Simulation summary

Q: What does r²SCAN give for Zn₆PtIr (No. 25)?
A: The spectral width of the indefinite-permittivity range is 0.00 eV and the average interband ε₂ between 800 and 2500 nm is 37.

Q: What does r²SCAN give for Ga₂Zn₅Cu₅ (No. 166)?
A: The spectral width of the indefinite-permittivity range is 0.00 eV and the average interband ε₂ between 800 and 2500 nm is 24.

Task: estimate the r²SCAN result for Ga₂Ir₂Ca (No. 129).
Answer: spectral width of the indefinite-permittivity range 0.00 eV and average interband ε₂ between 800 and 2500 nm 37

Q: What does r²SCAN give for Ga₈Cu₃Ca₃ (No. 12)?
A: The spectral width of the indefinite-permittivity range is 0.00 eV and the average interband ε₂ between 800 and 2500 nm is 51.

Task: estimate the r²SCAN result for GaAu₆Sb₂ (No. 12).
Answer: spectral width of the indefinite-permittivity range 0.00 eV and average interband ε₂ between 800 and 2500 nm 61

Q: What does r²SCAN give for AgPtMgBa (No. 160)?
A: The spectral width of the indefinite-permittivity range is 0.00 eV and the average interband ε₂ between 800 and 2500 nm is 29.

Task: estimate the r²SCAN result for V₂La₂N₅ (No. 12).
Answer: spectral width of the indefinite-permittivity range 0.17 eV and average interband ε₂ between 800 and 2500 nm 5.0

Q: What does r²SCAN give for Sr3RhCu (P21/m)?
A: The spectral width of the indefinite-permittivity range is 0.00 eV and the average interband ε₂ between 800 and 2500 nm is 22.

Task: estimate the r²SCAN result for GaZnCa₂ (No. 123).
Answer: spectral width of the indefinite-permittivity range 0.00 eV and average interband ε₂ between 800 and 2500 nm 27

Q: What does r²SCAN give for Bi₂CuPt₇Sb₂ (No. 139)?
A: The spectral width of the indefinite-permittivity range is 0.00 eV and the average interband ε₂ between 800 and 2500 nm is 53.

Q: What does r²SCAN give for La3Ag4Ga4 (Immm)?
A: The spectral width of the indefinite-permittivity range is 0.00 eV and the average interband ε₂ between 800 and 2500 nm is 34.

Q: What does r²SCAN give for SnLaGe (No. 63)?
A: The spectral width of the indefinite-permittivity range is 0.00 eV and the average interband ε₂ between 800 and 2500 nm is 36.

Q: What does r²SCAN give for Al₂ZnAu₄Sr (No. 166)?
A: The spectral width of the indefinite-permittivity range is 0.00 eV and the average interband ε₂ between 800 and 2500 nm is 43.

Q: What does r²SCAN give for Ga₃PdCa₄ (No. 25)?
A: The spectral width of the indefinite-permittivity range is 0.00 eV and the average interband ε₂ between 800 and 2500 nm is 30.

Task: estimate the r²SCAN result for Au₃LaGe (No. 8).
Answer: spectral width of the indefinite-permittivity range 0.00 eV and average interband ε₂ between 800 and 2500 nm 34

Q: What does r²SCAN give for InCuSr (No. 11)?
A: The spectral width of the indefinite-permittivity range is 0.00 eV and the average interband ε₂ between 800 and 2500 nm is 24.

Q: What does r²SCAN give for TiAl₂Sr₃O₉ (No. 164)?
A: The spectral width of the indefinite-permittivity range is 0.00 eV and the average interband ε₂ between 800 and 2500 nm is 2.8.

Q: What does r²SCAN give for Sn₃CuNi₄La₂ (No. 115)?
A: The spectral width of the indefinite-permittivity range is 0.00 eV and the average interband ε₂ between 800 and 2500 nm is 27.

Q: What does r²SCAN give for Ga₅Ag₂Mg (No. 55)?
A: The spectral width of the indefinite-permittivity range is 0.00 eV and the average interband ε₂ between 800 and 2500 nm is 68.

Task: estimate the r²SCAN result for Zn₃Y₂ (No. 71).
Answer: spectral width of the indefinite-permittivity range 0.00 eV and average interband ε₂ between 800 and 2500 nm 38

Q: What does r²SCAN give for ordered Hf₁.₅Zr₀.₅Mn (No. 123)?
A: The spectral width of the indefinite-permittivity range is 0.00 eV and the average interband ε₂ between 800 and 2500 nm is 48.

Task: estimate the r²SCAN result for MgPd4In3 (I4/mmm).
Answer: spectral width of the indefinite-permittivity range 0.00 eV and average interband ε₂ between 800 and 2500 nm 5.7

Task: estimate the r²SCAN result for PdCuZn3 (Pnma).
Answer: spectral width of the indefinite-permittivity range 0.00 eV and average interband ε₂ between 800 and 2500 nm 25

Q: What does r²SCAN give for In₂NbHf₅ (No. 139)?
A: The spectral width of the indefinite-permittivity range is 0.00 eV and the average interband ε₂ between 800 and 2500 nm is 30.